| Formula | Symmetry | System | Functional | Result |
|---|---|---|---|---|
| tetragonal cadmium tin oxide CdSnO2 | P4mm | - | PBE+D3(BJ) | unit-cell edge length a 3.967 Å; length of lattice vector c 4.326 Å; crystallographic density D_x 6.419 g/cc; ⟨d_NN⟩ 2.220 Å |
| L21 MnCo2Ga | - | - | DFT-PBEsol | mean atomic volume 11.3 Å³ per atom |
| Hf2TiSiO8 | I-4m2 | -1% biaxial strain in the (001) plane | DFT (LDA) | computed E_gap 3.82 eV |
| orthorhombic tantalum iridium tungsten oxide TaIr2WO8 | Cmm2 | - | DFT (LDA) | computed E_gap 0.00 eV |